Calculated properties

1. Cs2Pt3Se4 (Fmmm): r²SCAN+rVV10 K<sub>0</sub> 28 GPa
2. Zr<sub>2</sub>Te<sub>3</sub> (C2/m): r²SCAN+rVV10 V/N 28.1 Å³/atom
3. C<sub>10</sub>H<sub>10</sub>Br<sub>2</sub>CdN<sub>2</sub> (Pnnm): r²SCAN+rVV10 V/N 12.0 Å³/atom
4. Hf<sub>2</sub>Ni<sub>3</sub>CuIn<sub>2</sub> (P3m1): DFT-r2SCAN (remark: metallic, and in good metals electrons carry most of the heat) B/G ratio 2.36, speed of longitudinal sound waves 4.65 km s⁻¹, shear-wave speed c<sub>s</sub> 2.42 km s⁻¹, average sound speed v<sub>avg</sub> 2.71 km s⁻¹, Θ<sub>D</sub> 321 K, κ<sub>min</sub> 0.84 W/mK
5. Sr<sub>6</sub>Y<sub>2</sub>Al<sub>4</sub>O<sub>15</sub> (C2): DFT-HSE06 calculated band gap E<sub>g</sub> 5.72 eV
6. TaRu<sub>6</sub>Ga<sub>5</sub> (Cmmm), Ru-99 Mossbauer data: DFT-r2SCAN average Mössbauer isomer shift (IS) referenced to ruthenium metal -0.51 mm/s
7. Pt2Al3 (P-3m1): DFT-r2SCAN Pt 5d PDOS at E<sub>F</sub> (states/eV/Pt atom) 0.096, Al 3p PDOS at E<sub>F</sub> (states/eV/Al atom) 0.15
8. Ba3(VO)2(PO4)4 (P-1): DFT-r2SCAN distance between the nearest phosphorus and oxygen atoms 1.51 angstrom, distance between the nearest vanadium and oxygen atoms 1.61 angstrom, distance between the nearest barium and oxygen atoms 2.73 angstrom
9. YCu<sub>2</sub>Al (R-3m): DFT-r2SCAN width of the hyperbolic region 0.00 eV, ⟨ε<sub>2</sub>^inter⟩ (800–2500 nm) 37
10. RbLiPbO<sub>2</sub> (C2/m): r²SCAN+rVV10 number of electrons in occupied 4p states per Rb atom 5.9, occupied Rb 4p band centre relative to the VBM -10.12 eV, number of electrons in occupied 6s states per Pb atom 1.6, occupied Pb 6s band centre relative to the VBM -6.10 eV, number of electrons in occupied 6p states per Pb atom 1.4, occupied Pb 6p band centre relative to the VBM -1.95 eV
11. SrPb<sub>3</sub>S<sub>4</sub> (Cmmm): r²SCAN + spin-orbit coupling spin splitting of the valence band 0.00 meV, k-linear spin-splitting coefficient of the valence band 0.00 eV Å, spin splitting Δ<sub>CB</sub> 0.00 meV, conduction band spin splitting parameter α<sub>c</sub> 0.00 eV Å
12. TiCo<sub>6</sub>Ge<sub>6</sub> (P6/mmm): DFT-r2SCAN E<sub>form</sub> -0.14 eV/atom